ZnInPTe (space group R3m) / MACE-MPA-0+D3(BJ) (machine-learned potential) / VRH shear modulus G 21.73 GPa / modulus of elasticity (Hill average) 58.40 GPa / elastic tensor component C11 101.0 GPa / elastic tensor component C12 48.65 GPa / elastic tensor component C13 36.99 GPa / elastic tensor component C33 113.9 GPa
monoclinic Ti2Nb4Ni9 (space group C2/m) / MACE-MPA-0 (machine-learned potential) / VRH shear modulus G 57.80 GPa / modulus of elasticity (Hill average) 155.6 GPa / energy relative to the Cm ordering 3.674 meV atom⁻¹ / Poisson's ratio (Voigt–Reuss–Hill average) 0.346 / isotropic aggregate VP 5.477 km/s / shear sound speed (polycrystalline) 2.659 km/s